Computed values

* amorphous form of InGaZnO4, Zn atom (neighbours O at 1.90, 2.02, 2.03, 2.15 and 2.35 Å; nearest metal Zn at 2.72 Å; 3.85 Å from the defect) at interstitial H (charge 0; as H on metal; nearest metals Zn at 1.7 Å, Ga at 2.2 Å, Zn at 2.8 Å, Ga at 2.8 Å and Ga at 3.0 Å): DFT (r2SCAN) (remark: a learned potential made the glass; this form is never the stable one in HSE06) s-like net spin within the atom's PAW radius -0.001 electrons, p-electron spin moment of the atom within its PAW sphere -0.001 electrons, d-projected spin population within the atomic PAW sphere 0.004 electrons